Calculated properties

With r2SCAN+rVV10//rev-vdW-DF2, we obtain for the reaction CHCHCHC* + O* → CCHCHC* + OH* on the Mo(110) surface (remark: the same calculation in rev-vdW-DF2 missed its lab check) a transition-state energy relative to the separately adsorbed reactants of 1.41 eV.
Calculations on the reaction acac* + N2H4* → Hacac* + NH2NH* on Ru(10-11) (Hacac: acetylacetone (enol), acac: acetylacetonate) with RPBE//rev-vdW-DF2 (remark: the barrier may be too low, as DFT didn't follow the whole path) yield a transition-state energy relative to the separately adsorbed reactants of 0.88 eV.
Calculations on acac* + H2O2* → Hacac* + OOH* on Rh(111) (Hacac: acetylacetone (enol), acac: acetylacetonate) with optB88-vdW//rev-vdW-DF2 (remark: the same calculation in rev-vdW-DF2 missed its lab check; the path may rise further; only an estimate, as no saddle converged; the top lies below the separated reactants or products) yield a transition-state energy relative to the separately adsorbed reactants of -0.06 eV.
Calculations on the reaction RuH2(PF3)4* + H* → RuH(PF3)4* + H2* on Ru/Si-terminated CsCl-type RuSi(110) with r2SCAN+rVV10//rev-vdW-DF2 (remark: the same calculation in rev-vdW-DF2 missed its lab check; only an estimate, as no saddle converged) yield a transition-state energy relative to the separately adsorbed reactants of 0.36 eV.
With rev-vdW-DF2, we obtain for Ta(C2H5)I4* + H* → TaI4* + C2H6* on Al-terminated Al3Ta(110) (remark: this method missed its lab check) a transition-state energy relative to the separately adsorbed reactants of 0.73 eV.